DFT results

We ran LDA on SrNbO2Se (P4/mmm, no. 123) and found that its ρ_calc is 5.794 g/cm³, its mean distance to the closest neighbouring atom is 2.296 angstrom, its a-axis length is 4.046 angstrom, its unit-cell edge length c is 5.104 angstrom and its mean distance d_avg of the 2 nearest atoms from the Se site is 2.552 angstrom.
We ran PBE on CuAu-ordered Ga2SbAs (P-4m2, no. 115) ((110) biaxial strain, ε = +0.8%) (remark: without LO-TO splitting) and found that its top zone-centre optical mode is 230 1/cm.